crystal; symmetry; case; method; result
Au4Si; I-42m, #121; -3% strain applied along the [110] axis; optB88-vdW; "average DOS within approximately ±0.2 eV of the Fermi level 0.124 states/eV per atom; strain energy per atom 1.427 meV per atom; uniaxial stress (tension positive) -1.148 GPa"
Hf2Mo; Cmcm, #63; +1% strain applied along the [010] axis; WC; average DOS within approximately ±0.2 eV of the Fermi level 1.151 states/eV per atom
Ti2TaGe; Fm-3m, #225; -; MS-B86bl; "average DOS within approximately ±0.2 eV of the Fermi level 0.701 states/eV per atom; Fermi-surface average of v_F 3.546 10⁵ m/s"
MoTa2V3C3; P3m1, #156; -; r²SCAN+SOC; average DOS within approximately ±0.2 eV of the Fermi level 0.421 states/eV per atom
ZrV5W2; I4/mmm, #139; -; DFT-LDA; average DOS within approximately ±0.2 eV of the Fermi level 1.569 states/eV per atom
Ta2MoSi6; C222, #21; -; DFT-LDA; average DOS within approximately ±0.2 eV of the Fermi level 0.319 states/eV per atom
GdYIr3Ga; R3m; at 4 GPa; DFT (PBEsol); "average DOS within approximately ±0.2 eV of the Fermi level 0.556 states/eV per atom; spin polarisation near the Fermi level 0.42 %; largest local magnetic moment (spin contribution) 6.968 μ_B"
W5Ag; Cmmm, #65; -; BEEF-vdW; average DOS within approximately ±0.2 eV of the Fermi level 0.888 states/eV per atom
Sn2Ge3C; Imm2; -; HSE06 hybrid DFT; "average DOS within approximately ±0.2 eV of the Fermi level 0.072 states/eV per atom; G_Hill 48.07 GPa; Young's modulus (Voigt–Reuss–Hill average) 118.4 GPa; Poisson's ratio (Voigt–Reuss–Hill average) 0.231; polycrystalline P-wave velocity 4.832 km s⁻¹; transverse sound velocity v_t of the polycrystalline aggregate 2.858 km s⁻¹"
HfAu6Ga; P4/mmm, #123; -; r2SCAN meta-GGA; average DOS within approximately ±0.2 eV of the Fermi level 0.360 states/eV per atom
Pb3Ge7; R3m, #160; -; DFT-LDA; average DOS within approximately ±0.2 eV of the Fermi level 0.284 states/eV per atom
Zr2Mo2CN3; Cmmm, #65; -; DFT (PBEsol); average DOS within approximately ±0.2 eV of the Fermi level 0.497 states/eV per atom
MoAl4; I4/m, #87; -; optB88-vdW; average DOS within approximately ±0.2 eV of the Fermi level 0.538 states/eV per atom
AlLa; Pm-3m; on the lattice of MgLa; r2SCAN meta-GGA; "average DOS within approximately ±0.2 eV of the Fermi level 0.397 states/eV per atom; Fermi-surface average of v_F 5.085 10⁵ m/s; polarization-averaged intraband plasma energy 3.115 eV; directionally averaged resistivity–mean free path product 33.12 10⁻¹⁶ Ω m²"
WPtS3Se; P3m1, #156; -; MS0; average DOS within approximately ±0.2 eV of the Fermi level 0.147 states/eV per atom
Zr3S4Te2; P3m1, #156; (0001) in-plane biaxial strain of -1%; optB88-vdW; average DOS within approximately ±0.2 eV of the Fermi level 0.262 states/eV per atom
TaTiRu3Co3; P4mm, #99; -; WC; average DOS within approximately ±0.2 eV of the Fermi level 1.196 states/eV per atom
WV2N; C2/m, #12; -; DFT-LDA; "average DOS within approximately ±0.2 eV of the Fermi level 0.745 states/eV per atom; Fermi-surface average of v_F 3.586 10⁵ m/s"
V2C; R-3m; -; r²SCAN+rVV10; "average DOS within approximately ±0.2 eV of the Fermi level 0.869 states/eV per atom; Fermi-surface average of v_F 2.421 10⁵ m/s"
AgIn5; P-62m, #189; -; DFT (PBEsol); "average DOS within approximately ±0.2 eV of the Fermi level 0.428 states/eV per atom; polarization-averaged intraband plasma energy 8.140 eV; Drude plasma frequency for light polarized in the basal plane 8.180 eV; Drude plasma energy ħω_p along the c axis 8.059 eV; directionally averaged resistivity–mean free path product 9.072 10⁻¹⁶ Ω m²; basal-plane ρλ 9.087 10⁻¹⁶ Ω m²"
Nb3Pd; Pm-3n, #223; at the lattice parameters of V3Pd; optPBE-vdW; average DOS within approximately ±0.2 eV of the Fermi level 0.957 states/eV per atom
AuGeTe4; C2/m; -; HSE06 hybrid DFT; "average DOS within approximately ±0.2 eV of the Fermi level 0.358 states/eV per atom; G_Hill 16.90 GPa; Young's modulus (Voigt–Reuss–Hill average) 44.71 GPa; Poisson's ratio (Voigt–Reuss–Hill average) 0.323; polycrystalline P-wave velocity 2.841 km s⁻¹; transverse sound velocity v_t of the polycrystalline aggregate 1.453 km s⁻¹"
Zr4PdAg3; P4/mmm; -; MS2; average DOS within approximately ±0.2 eV of the Fermi level 1.020 states/eV per atom
HfTaGe; Ima2, #46; -; DFT-LDA; average DOS within approximately ±0.2 eV of the Fermi level 0.508 states/eV per atom